TiNbO4 (space group No. 12) was studied in GGA-PBEsol, where its length of lattice vector a equals 12.09 angstrom, its length of lattice vector b equals 3.947 angstrom, its lattice parameter c equals 6.609 angstrom, its D_calc equals 4.515 g/cc, its average nearest-neighbor distance ⟨dNN⟩ equals 1.916 angstrom and its conventional unit cell angle β equals 107.3 °.